Relaxed structures from a DFT study of S on C's site at the 30° Shockley partial in C (Fd-3m)

They can include metastable forms and reference structures, such as a clean host or a free molecule. Learned potentials proposed many of the starting structures, and made any amorphous part.

The defect in the perfect supercell (C575S), relaxed in r2SCAN:
576
Lattice="13.0796 -12.3316 0 13.0796 12.3316 0 0 0 10.0687" pbc="T T T"
C 13.079 -10.789 0
C 14.531 -10.278 0
C 10.172 -8.733 0
C 14.528 -8.737 0.001
C 11.624 -8.22 0
C 15.979 -8.226 0.001
C 7.267 -6.679 0
C 11.623 -6.68 0
C 15.973 -6.684 0.003
C 8.719 -6.165 0
C 13.074 -6.166 0.001
C 17.419 -6.174 0.005
C 8.719 -4.624 0
C 13.072 -4.625 0.001
C 17.4 -4.626 0.017
C 5.815 -4.11 0
C 10.171 -4.111 0
C 14.522 -4.111 0.002
C 18.831 -4.1 0.017
C 5.814 -2.569 0
C 10.171 -2.569 0
C 14.527 -2.569 0.001
C 23.258 -2.562 0.007
C 2.909 -2.055 0
C 7.267 -2.055 0
C 11.624 -2.056 0
C 15.979 -2.054 0.001
C 20.342 -2.033 0.001
C 2.907 -0.514 0
C 7.267 -0.514 0
C 11.626 -0.516 0
C 15.983 -0.513 0
C 20.338 -0.498 0.011
C 24.709 -0.51 0.001
C 0.002 0.001 0.001
C 4.36 -0.001 0
C 8.72 0 0
C 13.079 -0.001 0
C 17.436 0.003 0
C 21.8 0.007 0.002
C 4.358 1.54 0
C 8.72 1.541 0
C 13.081 1.54 0
C 17.438 1.544 0
C 21.799 1.545 0.001
C 5.812 2.054 0.001
C 10.175 2.052 0
C 14.534 2.054 0
C 18.891 2.059 0.001
C 23.253 2.058 0
C 5.809 3.594 0.001
C 10.178 3.592 0.002
C 14.536 3.596 0
C 18.893 3.599 0
C 7.265 4.112 0.002
C 11.632 4.107 0.001
C 15.988 4.111 0
C 20.346 4.112 0
C 11.636 5.648 0.002
C 7.261 5.658 0.008
C 15.99 5.652 0
C 8.747 6.14 0.039
C 13.088 6.164 0.001
C 17.442 6.167 0
C 13.09 7.706 0.002
C 17.443 7.708 0
C 10.221 8.229 0.036
C 14.54 8.221 0
C 14.537 9.763 0
C 11.631 10.28 0.001
C 8.831 7.673 0.169
C 12.352 -10.276 1.259
C 12.351 -8.735 1.259
C 16.709 -8.737 1.259
C 9.445 -8.22 1.259
C 13.802 -8.222 1.259
C 9.445 -6.679 1.259
C 13.799 -6.681 1.26
C 18.158 -6.682 1.261
C 6.541 -6.165 1.258
C 10.897 -6.166 1.259
C 15.249 -6.168 1.262
C 6.541 -4.624 1.258
C 10.896 -4.624 1.259
C 15.244 -4.625 1.264
C 19.613 -4.629 1.264
C 7.993 -4.11 1.258
C 12.348 -4.111 1.259
C 16.69 -4.112 1.267
C 21.087 -4.103 1.304
C 3.636 -2.569 1.258
C 7.993 -2.569 1.258
C 12.35 -2.57 1.259
C 16.704 -2.568 1.261
C 21.079 -2.562 1.263
C 5.088 -2.055 1.258
C 9.445 -2.056 1.258
C 13.802 -2.056 1.259
C 18.16 -2.05 1.26
C 22.53 -2.051 1.262
C 0.729 -0.513 1.259
C 5.087 -0.514 1.258
C 9.446 -0.515 1.258
C 13.805 -0.515 1.259
C 18.162 -0.508 1.261
C 22.528 -0.508 1.26
C 2.181 0 1.259
C 6.54 0 1.258
C 10.9 -0.002 1.258
C 15.258 0 1.259
C 19.615 0.012 1.264
C 23.981 0.003 1.259
C 2.179 1.541 1.259
C 6.54 1.54 1.259
C 10.902 1.537 1.259
C 15.26 1.541 1.259
C 19.616 1.549 1.262
C 23.98 1.543 1.259
C 3.632 2.054 1.259
C 7.993 2.053 1.259
C 12.355 2.052 1.259
C 16.713 2.057 1.259
C 21.072 2.059 1.26
C 7.995 3.593 1.261
C 12.358 3.593 1.259
C 16.714 3.598 1.259
C 21.072 3.599 1.259
C 5.083 4.108 1.259
C 9.457 4.093 1.27
C 13.811 4.108 1.259
C 18.167 4.112 1.259
C 9.468 5.617 1.286
C 13.814 5.65 1.26
C 18.168 5.653 1.258
C 6.534 6.162 1.264
C 10.917 6.155 1.268
C 15.265 6.165 1.259
C 10.937 7.704 1.277
C 15.266 7.707 1.259
C 12.375 8.219 1.268
C 16.717 8.222 1.258
C 12.361 9.764 1.261
C 13.811 10.277 1.259
C 13.079 -10.79 2.517
C 14.532 -10.277 2.517
C 10.171 -8.734 2.517
C 14.53 -8.736 2.518
C 11.624 -8.221 2.517
C 15.983 -8.222 2.518
C 7.266 -6.678 2.517
C 11.622 -6.68 2.518
C 15.98 -6.681 2.518
C 8.718 -6.165 2.517
C 13.074 -6.167 2.518
C 17.433 -6.167 2.518
C 8.718 -4.624 2.517
C 13.072 -4.625 2.519
C 17.431 -4.625 2.519
C 5.815 -4.11 2.517
C 10.17 -4.111 2.517
C 14.523 -4.111 2.519
C 18.888 -4.11 2.518
C 5.814 -2.569 2.517
C 10.171 -2.57 2.517
C 14.528 -2.569 2.518
C 18.891 -2.567 2.516
C 23.259 -2.568 2.52
C 2.91 -2.055 2.517
C 7.267 -2.055 2.517
C 11.624 -2.057 2.517
C 15.981 -2.054 2.518
C 20.346 -2.05 2.518
C 2.909 -0.514 2.517
C 7.267 -0.515 2.517
C 11.626 -0.517 2.517
C 15.983 -0.513 2.518
C 20.345 -0.508 2.518
C 24.708 -0.512 2.518
C 0.002 0.001 2.517
C 4.361 0 2.517
C 8.72 -0.002 2.517
C 13.079 -0.002 2.517
C 17.437 0.003 2.518
C 21.8 0.004 2.518
C 4.36 1.541 2.517
C 8.721 1.538 2.518
C 13.081 1.539 2.517
C 17.438 1.544 2.518
C 21.799 1.544 2.518
C 10.177 2.046 2.52
C 5.813 2.054 2.517
C 14.534 2.054 2.517
C 18.891 2.061 2.518
C 23.252 2.057 2.517
C 5.812 3.595 2.518
C 10.18 3.582 2.522
C 14.537 3.595 2.517
C 18.892 3.6 2.518
C 7.267 4.107 2.518
C 11.634 4.103 2.519
C 15.989 4.111 2.517
C 20.346 4.113 2.517
C 7.267 5.648 2.519
C 11.64 5.646 2.521
C 15.991 5.652 2.517
C 8.727 6.154 2.525
C 13.091 6.163 2.52
C 17.443 6.167 2.517
C 8.726 7.703 2.54
C 13.097 7.706 2.521
C 17.444 7.708 2.517
C 10.187 8.22 2.526
C 14.544 8.221 2.519
C 14.539 9.763 2.518
C 11.632 10.278 2.518
C 12.352 -10.276 3.776
C 12.351 -8.735 3.776
C 16.711 -8.736 3.776
C 9.445 -8.22 3.776
C 13.803 -8.222 3.776
C 9.444 -6.679 3.776
C 13.801 -6.68 3.776
C 18.163 -6.681 3.776
C 6.541 -6.165 3.776
C 10.896 -6.166 3.776
C 15.253 -6.167 3.776
C 6.541 -4.624 3.776
C 10.895 -4.624 3.776
C 15.252 -4.625 3.776
C 19.618 -4.626 3.776
C 7.993 -4.11 3.776
C 12.346 -4.111 3.776
C 16.707 -4.111 3.776
C 21.077 -4.113 3.776
C 3.637 -2.569 3.776
C 7.993 -2.569 3.776
C 12.349 -2.57 3.776
C 16.709 -2.569 3.776
C 21.075 -2.567 3.776
C 5.089 -2.055 3.776
C 9.445 -2.056 3.776
C 13.802 -2.055 3.776
C 18.164 -2.054 3.776
C 22.53 -2.053 3.776
C 0.729 -0.513 3.776
C 5.088 -0.514 3.776
C 9.446 -0.516 3.776
C 13.805 -0.515 3.776
C 18.164 -0.512 3.776
C 22.527 -0.511 3.776
C 2.182 0 3.776
C 6.54 -0.001 3.776
C 10.901 -0.005 3.776
C 15.258 0 3.776
C 19.618 0.004 3.776
C 23.981 0.001 3.776
C 2.18 1.541 3.776
C 6.54 1.54 3.776
C 10.903 1.533 3.776
C 15.26 1.541 3.776
C 19.618 1.546 3.776
C 23.979 1.543 3.776
C 3.633 2.055 3.776
C 7.994 2.052 3.776
C 12.356 2.05 3.776
C 16.712 2.057 3.776
C 21.072 2.058 3.776
C 7.995 3.592 3.776
C 12.36 3.591 3.776
C 16.714 3.598 3.776
C 21.072 3.599 3.776
C 5.085 4.109 3.776
C 9.452 4.101 3.776
C 13.812 4.107 3.776
C 18.167 4.114 3.776
C 9.453 5.643 3.776
C 13.817 5.649 3.776
C 18.168 5.654 3.776
C 6.539 6.163 3.776
C 10.909 6.161 3.776
C 15.268 6.165 3.776
C 10.914 7.706 3.776
C 15.27 7.707 3.776
C 12.366 8.22 3.776
C 16.719 8.222 3.776
C 12.36 9.763 3.776
C 13.812 10.277 3.776
C 13.079 -10.79 5.034
C 14.532 -10.277 5.034
C 10.171 -8.734 5.034
C 14.53 -8.736 5.034
C 11.624 -8.221 5.034
C 15.983 -8.222 5.034
C 7.266 -6.678 5.034
C 11.622 -6.68 5.034
C 15.98 -6.681 5.033
C 8.718 -6.165 5.034
C 13.074 -6.167 5.033
C 17.433 -6.167 5.033
C 8.718 -4.624 5.034
C 13.072 -4.625 5.033
C 17.431 -4.625 5.033
C 5.815 -4.11 5.035
C 10.17 -4.111 5.034
C 14.523 -4.111 5.032
C 18.888 -4.11 5.033
C 5.814 -2.569 5.034
C 10.171 -2.57 5.034
C 14.528 -2.569 5.033
C 18.891 -2.567 5.035
C 23.259 -2.568 5.031
C 2.91 -2.055 5.034
C 7.267 -2.055 5.034
C 11.624 -2.057 5.034
C 15.981 -2.054 5.033
C 20.346 -2.05 5.034
C 2.909 -0.514 5.034
C 7.267 -0.515 5.034
C 11.626 -0.517 5.035
C 15.983 -0.513 5.033
C 20.345 -0.508 5.033
C 24.708 -0.512 5.034
C 0.002 0.001 5.034
C 4.361 0 5.034
C 8.72 -0.002 5.034
C 13.079 -0.002 5.034
C 17.437 0.003 5.033
C 21.8 0.004 5.033
C 4.36 1.541 5.034
C 8.721 1.538 5.034
C 13.081 1.539 5.034
C 17.438 1.544 5.034
C 21.799 1.544 5.034
C 10.177 2.046 5.032
C 5.813 2.054 5.034
C 14.534 2.054 5.034
C 18.891 2.061 5.033
C 23.252 2.057 5.034
C 5.812 3.595 5.034
C 10.18 3.582 5.03
C 14.537 3.595 5.034
C 18.892 3.6 5.033
C 7.267 4.107 5.033
C 11.634 4.103 5.032
C 15.989 4.111 5.034
C 20.346 4.113 5.034
C 7.267 5.648 5.032
C 11.64 5.646 5.03
C 15.991 5.652 5.034
C 8.727 6.154 5.026
C 13.092 6.163 5.031
C 17.443 6.167 5.034
C 8.726 7.703 5.011
C 13.097 7.706 5.03
C 17.444 7.708 5.035
C 10.187 8.22 5.025
C 14.544 8.221 5.032
C 14.539 9.763 5.034
C 11.632 10.278 5.033
C 21.087 -4.103 6.248
C 12.352 -10.276 6.292
C 12.35 -8.735 6.292
C 16.709 -8.737 6.292
C 9.445 -8.22 6.293
C 13.802 -8.222 6.292
C 9.445 -6.679 6.293
C 13.799 -6.681 6.291
C 18.159 -6.682 6.291
C 6.541 -6.165 6.293
C 10.897 -6.166 6.293
C 15.249 -6.168 6.29
C 6.541 -4.624 6.293
C 10.896 -4.624 6.293
C 15.244 -4.625 6.287
C 19.613 -4.629 6.288
C 7.993 -4.11 6.293
C 12.348 -4.111 6.292
C 16.69 -4.112 6.285
C 3.636 -2.569 6.293
C 7.993 -2.569 6.293
C 12.35 -2.57 6.293
C 16.704 -2.568 6.291
C 21.079 -2.562 6.288
C 5.088 -2.055 6.293
C 9.445 -2.056 6.293
C 13.802 -2.056 6.292
C 18.16 -2.05 6.291
C 22.53 -2.05 6.29
C 0.729 -0.513 6.292
C 5.087 -0.514 6.293
C 9.446 -0.515 6.293
C 13.805 -0.515 6.293
C 18.162 -0.508 6.291
C 22.528 -0.508 6.291
C 2.181 0 6.292
C 6.54 0 6.293
C 10.9 -0.002 6.293
C 15.258 0 6.293
C 19.615 0.012 6.288
C 23.981 0.003 6.292
C 2.179 1.541 6.292
C 6.54 1.54 6.293
C 10.902 1.537 6.293
C 15.26 1.541 6.293
C 19.616 1.549 6.289
C 23.98 1.543 6.292
C 3.632 2.054 6.292
C 7.993 2.053 6.292
C 12.355 2.052 6.293
C 16.713 2.057 6.293
C 21.072 2.059 6.292
C 7.995 3.593 6.29
C 12.358 3.593 6.292
C 16.714 3.598 6.293
C 21.072 3.599 6.292
C 5.083 4.108 6.292
C 9.457 4.093 6.281
C 13.811 4.108 6.292
C 18.167 4.112 6.293
C 9.469 5.617 6.266
C 13.814 5.65 6.292
C 18.168 5.653 6.293
C 6.535 6.163 6.288
C 10.917 6.155 6.283
C 15.265 6.165 6.293
C 10.937 7.704 6.274
C 15.266 7.707 6.292
C 12.375 8.219 6.283
C 16.717 8.222 6.293
C 12.361 9.764 6.29
C 13.811 10.277 6.292
C 8.832 7.674 7.382
C 15.973 -6.684 7.548
C 17.419 -6.174 7.547
C 17.4 -4.626 7.535
C 14.522 -4.111 7.55
C 18.832 -4.1 7.535
C 23.258 -2.562 7.544
C 20.338 -0.498 7.54
C 21.8 0.007 7.549
C 10.178 3.592 7.55
C 7.265 4.112 7.549
C 11.636 5.648 7.549
C 7.261 5.658 7.544
C 8.747 6.14 7.512
C 13.09 7.706 7.549
C 10.221 8.229 7.515
C 11.631 10.28 7.55
C 13.079 -10.789 7.551
C 14.531 -10.278 7.551
C 10.172 -8.733 7.551
C 14.528 -8.737 7.551
C 11.624 -8.22 7.551
C 15.979 -8.226 7.55
C 7.267 -6.679 7.551
C 11.623 -6.68 7.551
C 8.719 -6.165 7.551
C 13.074 -6.166 7.551
C 8.719 -4.624 7.551
C 13.072 -4.625 7.551
C 5.815 -4.11 7.551
C 10.171 -4.111 7.551
C 5.814 -2.569 7.551
C 10.171 -2.569 7.551
C 14.527 -2.569 7.551
C 18.879 -2.56 7.553
C 2.909 -2.055 7.551
C 7.267 -2.055 7.551
C 11.624 -2.056 7.551
C 15.979 -2.054 7.551
C 20.342 -2.032 7.55
C 2.908 -0.514 7.551
C 7.267 -0.514 7.551
C 11.626 -0.516 7.551
C 15.983 -0.513 7.551
C 24.709 -0.509 7.551
C 0.002 0.001 7.551
C 4.36 -0.001 7.551
C 8.72 0 7.552
C 13.079 -0.001 7.551
C 17.436 0.003 7.551
C 4.358 1.54 7.551
C 8.72 1.541 7.551
C 13.081 1.54 7.551
C 17.438 1.544 7.551
C 21.799 1.546 7.55
C 5.812 2.054 7.551
C 10.175 2.052 7.551
C 14.534 2.054 7.551
C 18.891 2.059 7.551
C 23.253 2.058 7.551
C 5.809 3.594 7.551
C 14.536 3.596 7.551
C 18.893 3.599 7.551
C 11.632 4.107 7.55
C 15.988 4.111 7.551
C 20.346 4.112 7.551
C 15.99 5.652 7.551
C 13.088 6.164 7.55
C 17.442 6.167 7.551
C 17.443 7.708 7.551
C 14.54 8.221 7.551
C 14.537 9.763 7.551
C 12.354 -10.273 8.81
C 12.351 -8.734 8.81
C 16.703 -8.746 8.81
C 9.445 -8.22 8.81
C 13.803 -8.222 8.81
C 9.445 -6.679 8.81
C 13.8 -6.681 8.81
C 18.126 -6.711 8.81
C 6.541 -6.165 8.81
C 10.897 -6.166 8.81
C 15.25 -6.168 8.81
C 19.567 -6.187 8.81
C 19.399 -4.65 8.811
C 6.541 -4.624 8.81
C 10.896 -4.624 8.81
C 15.244 -4.625 8.81
S 21.069 -4.399 8.81
C 7.993 -4.11 8.81
C 12.348 -4.111 8.81
C 16.689 -4.11 8.81
C 3.636 -2.569 8.81
C 7.993 -2.569 8.81
C 12.35 -2.57 8.81
C 16.702 -2.568 8.81
C 21.068 -2.431 8.81
C 5.088 -2.055 8.81
C 9.445 -2.055 8.81
C 13.802 -2.056 8.81
C 18.157 -2.05 8.81
C 22.528 -2.035 8.81
C 0.728 -0.514 8.81
C 5.087 -0.514 8.81
C 9.446 -0.514 8.81
C 13.804 -0.515 8.81
C 18.161 -0.508 8.81
C 22.538 -0.5 8.81
C 2.179 -0.001 8.81
C 6.54 0 8.81
C 10.9 -0.002 8.81
C 15.258 0 8.81
C 19.615 0.007 8.81
C 23.986 0.011 8.81
C 2.177 1.538 8.81
C 6.54 1.542 8.81
C 10.901 1.539 8.81
C 15.259 1.541 8.81
C 19.617 1.546 8.81
C 23.983 1.547 8.81
C 3.628 2.05 8.81
C 7.994 2.057 8.81
C 12.355 2.053 8.81
C 16.712 2.057 8.81
C 21.072 2.058 8.81
C 7.994 3.601 8.81
C 12.357 3.594 8.81
C 16.714 3.598 8.81
C 21.072 3.598 8.81
C 5.069 4.096 8.81
C 9.452 4.11 8.81
C 13.81 4.109 8.81
C 18.167 4.112 8.81
C 9.461 5.654 8.81
C 13.812 5.65 8.81
C 18.168 5.653 8.81
C 10.913 6.161 8.81
C 15.264 6.165 8.81
C 10.917 7.702 8.81
C 15.265 7.707 8.81
C 12.364 8.221 8.81
C 16.717 8.222 8.81
C 12.356 9.764 8.81
C 13.809 10.277 8.81
C 18.879 -2.56 10.067
